Relaxed structures from a DFT study of the ligand transfer F* + SiF2Cl2 → Cl* + SiF3Cl, which hands Cl to a top La atom (originally bonded to 9 F) on LaF3(0001)

They can include metastable forms and reference structures, such as a clean host or a free molecule. Learned potentials proposed many of the starting structures, and made any amorphous part.

A slab (Cl2F83La27Si), relaxed in r2SCAN+rVV10 with the first 24 atoms held:
113
Lattice="12.3864 0 0 6.1932 10.727 0 0 0 27.5" pbc="T T F"
F 9.851 0.834 6.003
F 6.738 0.966 6.004
F 1.99 1.778 6.003
F 3.66 4.408 6.004
F 12.938 4.535 6
F 8.18 5.353 6.004
F 9.845 7.982 6
F 6.738 8.114 6.003
F 14.376 8.937 6
F 10.323 3.577 6.57
F 16.513 7.152 6.57
F 10.322 10.725 6.57
F 0 0 7.025
F 6.193 3.575 7.03
F 12.386 7.151 7.018
La 8.314 2.275 7.205
La 4.007 2.389 7.205
La 12.455 2.486 7.204
La 14.505 5.848 7.205
La 10.198 5.968 7.205
La 6.259 6.062 7.205
La 8.312 9.424 7.204
La 16.392 9.543 7.204
La 12.455 9.638 7.205
F 2.064 3.575 8.019
F 8.256 7.154 8.02
F 14.452 10.724 8.017
F 2.279 0.902 8.406
F 5.838 1.148 8.427
F 10.462 1.52 8.408
F 8.472 4.481 8.411
F 12.028 4.72 8.411
F 4.269 5.096 8.405
F 14.667 8.059 8.402
F 5.842 8.304 8.408
F 10.459 8.673 8.406
F 8.104 2.142 9.605
F 12.657 2.344 9.605
F 3.995 2.635 9.608
F 14.281 5.739 9.597
F 6.47 5.943 9.608
F 10.206 6.214 9.604
F 8.097 9.319 9.624
F 12.664 9.498 9.61
F 16.406 9.787 9.611
F 4.128 7.147 10.339
F 4.144 0.008 10.353
F 10.315 3.575 10.367
La 2.116 1.205 10.829
La 10.286 1.223 10.838
La 12.371 4.722 10.842
La 4.088 4.796 10.822
La 8.296 4.783 10.838
La 6.174 8.292 10.837
La 14.495 8.348 10.822
La 10.292 8.38 10.831
La 6.196 1.151 10.876
F 6.184 3.577 10.911
F 12.385 7.152 10.951
F 6.199 10.719 10.977
F 14.444 3.574 11.254
F 8.257 7.164 11.273
F 14.453 10.71 11.287
F 14.654 6.171 12.04
F 4.229 2.089 12.079
F 12.09 2.457 12.062
F 8.412 2.589 12.056
F 10.408 5.68 12.06
F 5.884 6.008 12.07
F 16.588 9.227 12.07
F 12.082 9.611 12.071
F 8.532 9.793 12.096
F 10.189 0.887 13.245
F 3.907 4.455 13.235
F 8.067 5.067 13.234
F 6.543 8.375 13.245
F 6.509 1.179 13.34
F 1.892 1.514 13.256
F 12.702 4.808 13.267
F 10.243 8.059 13.266
F 14.223 8.523 13.251
F 10.298 3.565 13.665
F 4.15 7.149 13.68
F 4.183 0.05 13.833
La 14.575 6.001 14.449
La 3.998 2.358 14.486
La 8.373 2.393 14.492
La 12.283 2.468 14.471
La 10.264 5.834 14.469
La 6.138 6.047 14.481
La 16.489 9.423 14.475
La 12.322 9.515 14.47
La 8.383 9.567 14.484
F 6.155 3.56 14.661
F 6.197 10.719 14.7
F 12.381 7.111 14.783
F 8.261 7.168 15.028
F 14.439 10.677 14.979
F 14.4 3.608 15.067
F 8.681 4.476 15.634
F 4.18 5.323 15.632
F 2.484 0.875 15.669
F 10.381 1.73 15.658
F 11.776 4.476 15.68
F 14.945 8.002 15.662
F 5.672 8.094 15.669
F 10.348 8.904 15.676
F 5.768 0.994 15.842
F 7.546 2.034 16.937
Si 6.239 1.284 17.542
Cl 4.527 2.492 17.629
Cl 12.606 9.934 17.689
F 6.609 1.532 19.076

A slab (Cl2F83La27Si), relaxed in r2SCAN+rVV10 with the first 24 atoms held:
113
Lattice="12.3864 0 0 6.1932 10.727 0 0 0 27.5" pbc="T T F"
F 9.851 0.834 6.003
F 6.738 0.966 6.004
F 1.99 1.778 6.003
F 3.66 4.408 6.004
F 12.938 4.535 6
F 8.18 5.353 6.004
F 9.845 7.982 6
F 6.738 8.114 6.003
F 14.376 8.937 6
F 10.323 3.577 6.57
F 16.513 7.152 6.57
F 10.322 10.725 6.57
F 0 0 7.025
F 6.193 3.575 7.03
F 12.386 7.151 7.018
La 8.314 2.275 7.205
La 4.007 2.389 7.205
La 12.455 2.486 7.204
La 14.505 5.848 7.205
La 10.198 5.968 7.205
La 6.259 6.062 7.205
La 8.312 9.424 7.204
La 16.392 9.543 7.204
La 12.455 9.638 7.205
F 8.256 0 8.023
F 2.068 3.578 8.021
F 8.257 7.15 8.022
F 2.281 0.907 8.42
F 5.836 1.138 8.409
F 10.461 1.521 8.407
F 8.485 4.482 8.414
F 12.034 4.722 8.407
F 4.263 5.103 8.405
F 14.662 8.063 8.407
F 5.84 8.299 8.402
F 10.461 8.674 8.407
F 8.09 2.159 9.602
F 12.666 2.355 9.604
F 4.028 2.644 9.605
F 14.274 5.751 9.61
F 6.469 5.92 9.597
F 10.232 6.219 9.608
F 8.098 9.304 9.609
F 12.652 9.489 9.624
F 16.405 9.786 9.608
F 4.117 0.009 10.348
F 4.132 7.15 10.332
F 10.324 3.574 10.355
La 6.178 1.149 10.831
La 10.292 1.223 10.835
La 12.373 4.723 10.84
La 4.104 4.803 10.823
La 8.303 4.777 10.842
La 6.185 8.294 10.82
La 14.504 8.347 10.84
La 10.289 8.384 10.834
La 2.101 1.212 10.866
F 6.196 3.574 10.961
F 12.389 7.159 11.014
F 6.195 10.718 10.952
F 2.073 3.588 11.273
F 8.266 7.149 11.256
F 14.442 10.718 11.271
F 5.911 6.037 12.038
F 4.209 2.091 12.062
F 12.119 2.446 12.056
F 8.469 2.591 12.055
F 10.388 5.66 12.063
F 14.696 6.165 12.071
F 16.606 9.227 12.07
F 12.035 9.659 12.092
F 8.479 9.754 12.079
F 10.177 0.872 13.226
F 6.566 8.316 13.226
F 6.465 1.293 13.264
F 1.899 1.485 13.294
F 4.107 4.483 13.254
F 12.692 4.849 13.257
F 8.052 4.991 13.269
F 10.185 8.039 13.278
F 14.224 8.585 13.258
F 10.347 3.55 13.668
F 16.512 7.173 13.686
F 4.054 0.026 13.804
La 6.097 6.044 14.45
La 4.177 2.337 14.456
La 8.392 2.399 14.464
La 12.326 2.464 14.495
La 10.319 5.809 14.472
La 14.56 6.012 14.479
La 8.341 9.435 14.484
La 16.47 9.445 14.481
La 12.273 9.623 14.483
F 6.226 10.698 14.659
F 6.227 3.591 14.813
F 12.382 7.163 14.788
F 2.112 3.601 14.973
F 8.271 7.084 15.035
F 14.421 10.716 14.994
F 10.354 1.686 15.625
F 5.711 8.121 15.624
F 5.68 0.933 15.671
F 2.424 0.96 15.735
F 8.828 4.382 15.681
F 11.889 4.512 15.672
F 4.172 5.376 15.666
F 14.954 8.023 15.684
F 10.351 8.934 15.703
F 12.994 1.761 16.954
F 7.981 10.048 17.143
Si 1.892 0.914 17.467
Cl 3.588 2.062 17.827
Cl 1.292 0.715 19.438

A slab (Cl2F83La27Si), relaxed in r2SCAN+rVV10 with the first 24 atoms held:
113
Lattice="12.3864 0 0 6.1932 10.727 0 0 0 27.5" pbc="T T F"
F 9.851 0.834 6.003
F 6.738 0.966 6.004
F 1.99 1.778 6.003
F 3.66 4.408 6.004
F 12.938 4.535 6
F 8.18 5.353 6.004
F 9.845 7.982 6
F 6.738 8.114 6.003
F 14.376 8.937 6
F 10.323 3.577 6.57
F 16.513 7.152 6.57
F 10.322 10.725 6.57
F 0 0 7.025
F 6.193 3.575 7.03
F 12.386 7.151 7.018
La 8.314 2.275 7.205
La 4.007 2.389 7.205
La 12.455 2.486 7.204
La 14.505 5.848 7.205
La 10.198 5.968 7.205
La 6.259 6.062 7.205
La 8.312 9.424 7.204
La 16.392 9.543 7.204
La 12.455 9.638 7.205
F 14.448 3.579 8.012
F 8.262 7.153 8.013
F 14.449 10.72 8.011
F 2.258 0.898 8.398
F 5.839 1.155 8.427
F 10.476 1.504 8.399
F 8.466 4.478 8.417
F 12.025 4.724 8.415
F 4.274 5.092 8.41
F 14.665 8.054 8.406
F 5.85 8.323 8.401
F 10.463 8.675 8.412
F 8.156 2.106 9.601
F 12.647 2.379 9.611
F 3.94 2.61 9.6
F 14.284 5.748 9.605
F 6.478 6.005 9.603
F 10.214 6.207 9.612
F 8.131 9.31 9.63
F 12.654 9.497 9.616
F 16.382 9.761 9.613
F 4.143 0.023 10.394
F 10.301 3.57 10.404
F 4.14 7.137 10.377
F 6.187 3.578 10.664
La 2.104 1.218 10.815
La 10.282 1.207 10.823
La 12.361 4.722 10.847
La 4.087 4.773 10.82
La 8.278 4.795 10.838
La 6.191 8.292 10.824
La 14.5 8.342 10.827
La 10.293 8.387 10.839
F 6.199 10.717 10.843
La 6.216 1.161 10.865
F 12.384 7.152 10.949
F 14.431 3.595 11.216
F 8.282 7.161 11.236
F 14.444 10.691 11.244
F 4.338 2.191 12.081
F 12.067 2.389 12.089
F 8.288 2.652 12.065
F 10.438 5.671 12.082
F 5.905 5.874 12.076
F 14.648 6.21 12.064
F 16.657 9.241 12.092
F 12.053 9.582 12.091
F 8.487 9.842 12.127
F 9.902 0.846 13.169
F 1.982 1.774 13.17
F 3.822 4.488 13.245
F 6.727 8.151 13.173
F 6.557 1.077 13.312
F 12.717 4.778 13.302
F 8.135 5.139 13.253
F 10.198 8.068 13.322
F 14.251 8.573 13.293
F 10.312 3.475 13.713
F 4.22 7.2 13.728
F 4.091 0.103 13.872
F 6.192 10.715 14.157
La 8.356 2.327 14.492
La 3.96 2.415 14.475
La 12.386 2.442 14.5
F 6.161 3.568 14.518
La 10.288 5.765 14.478
La 6.202 6.072 14.479
La 14.614 6.05 14.462
La 8.315 9.493 14.513
La 12.259 9.543 14.474
La 16.452 9.52 14.497
F 12.38 7.122 14.795
F 14.363 10.654 15.113
F 14.426 3.694 15.169
F 8.331 7.109 15.156
F 2.116 0.957 15.549
F 10.483 1.407 15.56
F 8.687 4.382 15.638
F 4.265 5.341 15.634
F 5.898 8.356 15.565
F 5.753 1.094 15.729
F 11.747 4.403 15.728
F 15.033 7.992 15.716
F 10.329 9.035 15.747
F 7.472 2.002 16.982
F 12.49 10.262 17.281
Si 6.192 1.134 17.478
Cl 4.41 2.224 17.681
Cl 6.69 1.119 19.485

A slab (Cl2F83La27Si), relaxed in r2SCAN+rVV10 with the first 24 atoms held:
113
Lattice="12.3864 0 0 6.1932 10.727 0 0 0 27.5" pbc="T T F"
F 9.851 0.834 6.003
F 6.738 0.966 6.004
F 1.99 1.778 6.003
F 3.66 4.408 6.004
F 12.938 4.535 6
F 8.18 5.353 6.004
F 9.845 7.982 6
F 6.738 8.114 6.003
F 14.376 8.937 6
F 10.323 3.577 6.57
F 16.513 7.152 6.57
F 10.322 10.725 6.57
F 0 0 7.025
F 6.193 3.575 7.03
F 12.386 7.151 7.018
La 8.314 2.275 7.205
La 4.007 2.389 7.205
La 12.455 2.486 7.204
La 14.505 5.848 7.205
La 10.198 5.968 7.205
La 6.259 6.062 7.205
La 8.312 9.424 7.204
La 16.392 9.543 7.204
La 12.455 9.638 7.205
F 8.264 -0.001 8.007
F 2.063 3.569 8.014
F 8.251 7.159 8.012
F 2.282 0.897 8.403
F 5.844 1.17 8.42
F 10.462 1.528 8.413
F 8.451 4.473 8.406
F 12.027 4.729 8.415
F 4.282 5.076 8.395
F 14.656 8.058 8.4
F 5.836 8.309 8.409
F 10.472 8.664 8.428
F 8.131 2.134 9.619
F 12.646 2.338 9.605
F 3.983 2.607 9.624
F 14.333 5.701 9.588
F 6.461 5.966 9.608
F 10.139 6.19 9.602
F 8.094 9.328 9.629
F 12.691 9.583 9.609
F 16.401 9.79 9.611
F 10.311 3.597 10.412
F 16.504 7.144 10.352
F 10.347 10.705 10.384
F 12.391 7.164 10.709
La 2.119 1.192 10.823
La 10.292 1.236 10.847
F 6.176 3.569 10.813
La 12.389 4.736 10.84
La 4.08 4.792 10.806
La 8.281 4.793 10.829
La 6.168 8.291 10.828
La 14.487 8.371 10.808
La 6.206 1.142 10.857
La 10.287 8.345 10.869
F 6.195 10.719 10.976
F 2.052 3.55 11.211
F 8.237 7.18 11.252
F 14.473 10.725 11.29
F 14.544 6.226 12.038
F 4.272 2.021 12.122
F 12.067 2.451 12.067
F 8.372 2.629 12.093
F 10.523 5.803 12.067
F 5.878 5.966 12.082
F 16.619 9.21 12.06
F 12.103 9.495 12.094
F 8.514 9.812 12.114
F 3.68 4.403 13.144
F 8.168 5.298 13.167
F 14.332 8.628 13.24
F 10.204 0.899 13.282
F 6.641 0.994 13.305
F 1.878 1.481 13.266
F 12.75 4.712 13.252
F 10.105 8.106 13.341
F 6.512 8.396 13.278
F 10.229 3.62 13.695
F 4.155 7.036 13.712
F 4.246 0.01 13.991
F 6.166 3.568 14.123
La 14.553 5.922 14.445
La 3.988 2.407 14.499
La 8.323 2.351 14.514
La 12.234 2.488 14.468
La 10.219 5.882 14.5
La 6.224 5.995 14.501
La 16.53 9.332 14.451
La 8.333 9.635 14.486
La 12.492 9.579 14.487
F 12.388 7.142 14.576
F 18.553 10.72 14.764
F 14.349 3.58 15.133
F 8.247 7.263 15.109
F 14.581 10.638 15.064
F 4.272 4.995 15.532
F 8.348 4.529 15.551
F 11.785 4.524 15.641
F 14.91 7.928 15.632
F 2.476 0.919 15.682
F 10.332 1.883 15.717
F 5.624 8.001 15.706
F 10.414 8.775 15.78
Cl 5.999 1.338 16.293
F 10.557 6.77 16.96
F 12.238 8.888 17.107
Si 10.771 8.289 17.485
Cl 9.06 9.334 17.982
F 11.176 7.907 18.976

A slab (Cl2F83La27Si), relaxed in r2SCAN+rVV10 with the first 24 atoms held:
113
Lattice="12.3864 0 0 6.1932 10.727 0 0 0 27.5" pbc="T T F"
F 9.851 0.834 6.003
F 6.738 0.966 6.004
F 1.99 1.778 6.003
F 3.66 4.408 6.004
F 12.938 4.535 6
F 8.18 5.353 6.004
F 9.845 7.982 6
F 6.738 8.114 6.003
F 14.376 8.937 6
F 10.323 3.577 6.57
F 16.513 7.152 6.57
F 10.322 10.725 6.57
F 0 0 7.025
F 6.193 3.575 7.03
F 12.386 7.151 7.018
La 8.314 2.275 7.205
La 4.007 2.389 7.205
La 12.455 2.486 7.204
La 14.505 5.848 7.205
La 10.198 5.968 7.205
La 6.259 6.062 7.205
La 8.312 9.424 7.204
La 16.392 9.543 7.204
La 12.455 9.638 7.205
F 8.267 0.001 8.008
F 2.061 3.569 8.014
F 8.252 7.156 8.017
F 2.285 0.897 8.408
F 5.848 1.166 8.42
F 10.461 1.524 8.406
F 8.45 4.477 8.405
F 12.028 4.726 8.409
F 4.282 5.084 8.392
F 14.66 8.059 8.416
F 5.835 8.303 8.414
F 10.469 8.666 8.414
F 8.129 2.137 9.62
F 12.644 2.326 9.602
F 3.994 2.616 9.607
F 14.329 5.696 9.584
F 6.454 5.959 9.624
F 10.152 6.189 9.602
F 8.093 9.329 9.624
F 12.689 9.573 9.605
F 16.41 9.791 9.623
F 10.316 3.592 10.379
F 16.493 7.149 10.364
F 10.348 10.717 10.383
F 12.387 7.152 10.727
La 2.12 1.189 10.835
La 10.297 1.237 10.83
F 6.19 3.579 10.836
La 12.392 4.728 10.823
La 4.083 4.789 10.797
La 8.295 4.788 10.828
La 6.167 8.29 10.84
La 10.288 8.357 10.837
La 6.208 1.145 10.863
La 14.476 8.371 10.851
F 6.194 10.716 10.993
F 2.05 3.548 11.196
F 8.241 7.174 11.238
F 8.29 0.001 11.302
F 14.542 6.205 12.04
F 4.268 2.079 12.087
F 12.063 2.458 12.055
F 8.402 2.623 12.094
F 10.519 5.745 12.073
F 5.821 6.003 12.112
F 16.616 9.191 12.09
F 12.128 9.489 12.064
F 8.51 9.795 12.104
F 3.654 4.404 13.14
F 8.157 5.322 13.162
F 10.267 0.897 13.277
F 6.622 1.019 13.292
F 1.879 1.497 13.277
F 12.757 4.676 13.252
F 10.137 8.068 13.264
F 6.508 8.391 13.307
F 14.323 8.577 13.302
F 10.22 3.618 13.713
F 4.241 0.067 13.824
F 4.095 7.06 13.848
F 6.185 3.581 14.1
La 14.523 5.832 14.438
La 8.308 2.336 14.515
La 4.016 2.408 14.489
La 12.218 2.472 14.458
La 10.216 5.895 14.479
La 6.215 6.009 14.509
La 16.599 9.411 14.468
La 8.448 9.609 14.5
La 12.382 9.56 14.489
F 12.402 7.09 14.584
F 0.034 0 14.796
F 14.577 10.623 15.009
F 14.335 3.535 15.146
F 8.265 7.236 15.127
F 4.292 4.918 15.512
F 8.366 4.525 15.551
F 11.751 4.543 15.65
F 2.599 0.869 15.705
F 10.331 1.829 15.707
F 5.613 7.993 15.739
F 14.81 7.99 15.718
F 10.428 8.874 15.663
Cl 6.015 1.335 16.278
F 13.122 8.968 16.97
F 15.824 9.245 17.312
Si 14.517 8.316 17.47
Cl 14.487 6.233 17.654
F 14.309 8.594 19.022
